First-principles data

CsLiPm2S4 (space group Cmcm) by r²SCAN+rVV10 -> density of states effective mass for electrons 0.71 m_0, conduction-band effective DOS at 300 K 1.5e+19 per cm³, gap to the next-higher conduction band 0.03 eV, hole mass 1.6 m_0, density-of-states mass m_d* for holes 3.2 m_0, valence-band effective DOS at 300 K 1.5e+20 per cm³
Pt3Zn2Al (space group P-3m1) by r2SCAN -> worst-axis resistivity scaling figure of merit ρ_0 × λ 8.67 ×10⁻¹⁶ Ω m²
CsRhF4 (space group P-1) by r²SCAN shifted to the HSE06 gap -> refractive index n (λ → ∞) 1.59, electronic part of the relative permittivity (ε_el) 2.54, 589 nm refractive index 1.61, birefringence in the long-wavelength limit 0.045, 589 nm birefringence 0.050, Abbe coefficient 47
Ba3Au2Bi2 (space group C2/m) by r²SCAN+rVV10 -> density of states at the Fermi level 0.48 per eV per atom
CaGaAl (space group P4/nmm) by r2SCAN -> worst-axis resistivity scaling figure of merit ρ_0 × λ 108 ×10⁻¹⁶ Ω m²
WAlSi (space group Fdd2) by r2SCAN -> mean Bader basin volume V_Bader of W 20.6 Å3, mean Bader basin volume V_Bader of Al 5.5 Å3, mean Bader basin volume V_Bader of Si 16.4 Å3
Na3TaSe3S (space group R3m) by r²SCAN+rVV10 -> E_hull 103 meV atom⁻¹, E_coh 3.97 eV/atom, mass density 2.51 g cm⁻³, ΔH_f (incl. SOC) -1.103 eV/atom
Tl2ZnI4 (space group P21) by r²SCAN+rVV10 -> elastic stiffness C46 -0.6 GPa